Calculated properties

the aqueous cleavage of the Hf-N bond of HfF3-NHHf(OH)3 (a cluster model of the oxidised surface of a nitride of Hf) by water, 3 further explicit waters, in pure water, hydrolysis | LC-ωPBE-D3(BJ)/SMD//B3LYP-D4 (remark: this method missed its lab check; the metal has fewer neighbors than in many solids, so may react far more easily than its film; the metal may hold too few waters; ωB97M-V's barriers on metals are below measured ones; forms with a further bridge, which can be much lower, were left out) | Gibbs energy barrier at 25 °C (largest rise from the reactants or any minimum reached first): 65.3 kJ/mol | log10 of the Eyring rate per bond in s⁻¹ (25 °C, in pure water): 1.4
wurtzite GaN, Nb dopant on a Ga site, charge +1, spin 1/2, about C1 symmetry, nucleus: Ga with 4 N at 1.92 to 1.97 Å, 3.24 Å from the atom with the most spin | PBEsol on HSE06 geometries | quadrupole coupling eQVzz/h of ⁶⁹Ga: 13.0 MHz | net spin on the atom (in its Voronoi cell): 0.011 electrons
hydroxylated m-ZrO₂(1̄11) at a bridging OH coverage of 4.5 nm⁻², C atom (bonded to 2 H and 2 C; one of 2 alike) of intact adsorbed Ru(EtCp)2, surface coverage 0.75 nm⁻² | HSE06 ΔSCF on r2SCAN+rVV10 geometries (remark: its lab check passed, but had no case like this) | core-level C 1s binding energy (from the vacuum level of the adsorbate-free surface, calibrated to one measured line): 289.97 eV
amorphous form of Ga₂O₃, O atom (bonded to 3 Ga; 3.14 Å from the defect) at an O vacancy holding two H (charge 0; as two H on metals; the missing O was bonded to 3 Ga; nearest metals Ga at 1.7 Å, Ga at 2.1 Å, Ga at 2.9 Å, Ga at 3.2 Å and Ga at 3.5 Å) | HSE06 on r2SCAN geometries (remark: such values missed their lab check; a learned potential made the glass) | quadrupole coupling C_Q of ¹⁷O: -5.14 MHz